Calculated properties

Compound & Space group & Functional & Magnetic moment [μB/atom] \\
\hline
Mo13Mn3 & Amm2 & r2SCAN meta-GGA & 0.1 \\
tetragonal Na4NpS5 & I4/m & r2SCAN meta-GGA & 0.0 \\